Computed values

The reaction O-H* + Ti(NMe2)4 → O-Ti(NMe2)3* + HNMe2 (first ligand exchange) on Si(111), with one OH on each top Si atom (1.15 nm² surface cell) was studied in r²SCAN+rVV10, where its ZPE(adsorbed pre-reaction complex) − ZPE(separated reactants) equals 0.00 eV and its zero-point energy correction to the reaction energy (separated reactants to separated products) equals 0.04 eV.

loss of one Cl from adsorbed SiClN(C(CH3)(NCH(CH3)2))(CH(CH3)2) to adsorbed SiN(C(CH3)(NCH(CH3)2))(CH(CH3)2) plus adsorbed Cl on Ni/Si-terminated NiSi(010) in the b < a < c setting was studied in rev-vdW-DF2 (remark: not checked against measurements; the surface itself rearranges), where its ΔE_rxn (species adsorbed separately) equals -0.52 eV.

gaseous SnMe3(CF3) (name: trimethyl(trifluoromethyl)tin) was studied in binary-encounter-Bethe (BEB) theory on G0W0 levels//ωB97X-D3(BJ) (remark: this method missed its lab check), where its maximum total electron ionization cross section σ_max equals 17.9 Å².

The removal of one surface atom as LaCl3(g) on hexagonal La2O3 (0001), bare before modification, with 3.3 O/nm² substituted by 2 Cl each (surface unit cell of 1.20 nm²) was studied in RPBE//r²SCAN+rVV10 (remark: not checked against measurements; a rebuilt layer, which a real surface needn't reach; an upper bound), where its energy cost of removal at the easiest site found, with any ligands abstracted from the surface equals 4.01 eV.

Ca-substituted polar orthorhombic Hf0.25Zr0.75O2 with Ca on 6.25% of cation sites and 3.12% of the O sites vacant to compensate it (0 GPa, one Zr23Hf7Ca2O62 quasirandom supercell, spatially uniform +P to −P switching, cross-plane oxygen motion through Pbcm) was studied in LDA (remark: not checked against measurements), where its polarization reversal barrier equals 134.8 meV per formula unit, its reaction energy of polarization switching, E_final − E_initial, without dopant rearrangement equals 0.3 meV per formula unit and its spontaneous polarization P_s (half the switched charge along c) equals 64.0 μC cm⁻².

AlN (P63mc) with C on 1.39% of the Al sites (6.7×10²⁰ cm⁻³) (periodic array of neutral dopants, at the undoped r2SCAN lattice, site symmetry m, no spin-orbit coupling) was studied in TASK on r²SCAN geometries (remark: not checked against measurements; another form is close in energy, and other methods may prefer it), where its calculated mean energy of the 2nd-lowest spin-majority impurity band within the band gap above the VB edge equals 2.99 eV, its calculated E_min − E_VBM of the second-lowest majority-spin impurity band in the gap equals 2.98 eV, its calculated upper edge of the second-lowest majority-spin in-gap impurity band relative to the VBM equals 3.00 eV, its filling of the second-lowest majority-spin dopant-induced band in the gap equals 100 %, its percentage of the second-lowest majority-spin gap impurity band residing on the C atom equals 52 % and its weight of the second-lowest majority-spin in-gap impurity band on the atoms neighboring C equals 25 %.

Within r²SCAN on HSE06 geometries, a vacancy–Ge defect pair (V_N–Ge_Al) in AlN (charge -1, spin 1/2, about Cs symmetry, nucleus: Al with 4 N at 1.89 to 1.90 Å, 3.27 Å from the atom with the most spin, mean of 2 alike) (remark: this charge is never the stable one; the isotropic part lacks core polarization) is found to have an isotropic component of the aluminum-27 hyperfine interaction of 18.8 MHz and a ²⁷Al dipolar hyperfine coupling b (A_∥ = a_iso + 2b) of 1.24 MHz.

the aqueous-phase scission of the Si-C linkage by HF in the Si(OH)3-CH3 cluster representing a low-κ SiCOH dielectric (explicit solvation by 4 further H2O, 1 mol dm⁻³ etchant, by an associative mechanism) was studied in LC-ωPBE-D3(BJ)/SMD//B3LYP-D4 (remark: this method missed its lab check; the change with temperature is unreliable), where its log10 of the Eyring rate constant per bond (s⁻¹) at 80 °C and 1 M etchant equals -14.2.

An In atom (bonded to 6 O at 2.13 to 2.44 Å) in amorphous In-Zn mixed oxide with a molar In-to-Zn ratio of 1:3 (quenched sample no. 6, free of defects) was studied in r²SCAN (remark: such values missed their lab check, which had only other elements; a learned potential made the glass), where its quadrupole coupling constant C_Q of ¹¹⁵In equals 274 MHz and its EFG tensor asymmetry equals 0.15.

interstitial H near the Ge(110)/GeO2 interface (7.7 Å deep in the Ge from interface 1, bonds to 2 Ge at charge +1 vs. 1 Ge at charge -1) was studied in HSE (remark: one site in one model), where its net spin magnetic moment in charge state 0 equals 1 μB, its d_min of the H atom (bond to Ge, q = 0) equals 1.639 Å, its IAO-based partial atomic charge on H at total charge 0 equals -0.07 e and its Hirshfeld spin on the main spin-bearing atom, Ge, q = 0 equals 0.29 μB.

Within r²SCAN, the metal with the most spin at an O vacancy holding one H (charge 0; with one electron trapped on metals) in amorphous In-Zn oxide (In:Zn = 2:1) (remark: not checked against measurements; a learned potential made the glass; this method's Ga and In couplings were 30 to 70% too small in two measured radicals; the isotropic part lacks core polarization; such forms are almost never the stable ones; most sites may ionize in a larger cell; some sites aren't minima in HSE06; some sites ionize in HSE06; some sites have a separate and much higher structure than the next lower charge's) is found to have a ¹¹⁵In isotropic hfc, average over 11 sites occupied by In of 2700 MHz, a ¹¹⁵In isotropic hyperfine constant A_iso (lowest of the 11 sites at which that atom is In) of 943 MHz, an isotropic hyperfine coupling constant (hfcc) of indium-115, maximum for the 11 sites in which that atom is indium of 4839 MHz, a 1σ scatter of the ¹¹⁵In Fermi contact term A_iso across 11 sites where that is In of 1264 MHz, an isotropic ¹¹⁵In hyperfine constant averaged over the 3 sites coordinated by 3 O of 2704 MHz and an isotropic ¹¹⁵In hyperfine constant averaged over the 6 sites coordinated by 4 O of 2632 MHz.

Within HSE, a Ge dangling bond backed by two Si and one Ge near the interface of SiO2 on relaxed Si0.25Ge0.75(001) (0.9 Å into the Si0.25Ge0.75 from interface 1, total charge 0, reaction: Ge-H + H2O → Ge-OH + H2) (remark: one path at one site in one model; the reactants have a lower arrangement; not checked against measurements) is found to have an E(initial) w.r.t. isolated passivated site (q = 0) + gas-phase H2O of 0.01 eV.

Within harmonic transition-state theory on r²SCAN+rVV10//rev-vdW-DF2, the reaction Ni(iPr-amd)2* → Ni(iPr-amd)* + iPr-amd* on Al/Ni-terminated NiAl(110) precovered with 7.3 CH3 per nm² (1.64 nm² cell, iPr-amd: N,N'-diisopropylacetamidinate) (remark: the same calculation in rev-vdW-DF2 missed its lab check on clean surfaces' barriers; the barrier may be too high, as the path starts above the reactants' lowest state; only an estimate, as no saddle converged; may be too fast, as any rise to the separated fragments isn't counted) is found to have a 200 °C forward rate constant, log10(k/s⁻¹) of -14.2, a 300 °C forward rate constant, log10(k/s⁻¹) of -9.7, a 400 °C forward rate constant, log10(k/s⁻¹) of -6.5 and a log10 of the reactive sticking coefficient at 300 °C, neglecting site blocking by the layer of -18.6.

Within HSE06 on r²SCAN geometries, an O atom (bonded to 2 Ga and 1 Zn; 3.44 Å from the defect) at interstitial H (charge -1; as a hydroxyl; nearest metals Ga at 2.4 Å, Zn at 2.5 Å, Zn at 2.6 Å, Zn at 2.6 Å and Ga at 2.7 Å) in amorphous Ga-Zn mixed oxide with a molar Ga-to-Zn ratio of 2:1 (remark: such values missed their lab check; a learned potential made the glass; metals trap two of the electrons; includes a lasting rearrangement of the glass) is found to have a ¹⁷O quadrupolar coupling constant C_Q of 5.43 MHz.

a SiH2I2 surface species on the mixed Co–Si termination of CoSi(100) with cyclopentadienyl (Cp) preadsorbed at an areal density of 1.9 nm⁻² (1.56 nm² surface supercell) was studied in optB88-vdW//rev-vdW-DF2 (remark: the same calculation in rev-vdW-DF2 missed its lab check on clean surfaces; it may split as it lands), where its adsorption energy, with more negative values meaning stronger binding equals -2.46 eV.

Within GGA-PBEsol, the band of the antisymmetric N-H stretch of weakly hydrogen-bonded NH2 bonded to Si (one mode per cell) at the reacting site after the step N-H* + Hf(NMe2)4 → N-Hf(NMe2)3* + HNMe2 on amorphous Si3N4 at surface coverages of 4.3 nm⁻² for NH2 and 4.3 nm⁻² for NH (1.2 nm² supercell) (remark: one small patch, and a learned potential made the glass; the product may have lower forms) is found to have a mean bond length ⟨r⟩ of the stretching bonds of 1.026 Å.